At the DD-PBE0 on HSE06 geometries level, Mg_Ga-Mn_Ga in gallium mononitride (charge +1, spin 1, about Cs symmetry, nucleus: Ga with 4 N at 1.93 to 2.05 Å, 3.19 Å from the atom with the most spin) (remark: the isotropic part lacks core polarization) shows an isotropic ⁶⁹Ga hyperfine coupling a of 24.2 MHz and an axial ⁶⁹Ga hyperfine coupling b (A∥ = a + 2b) of 1.67 MHz.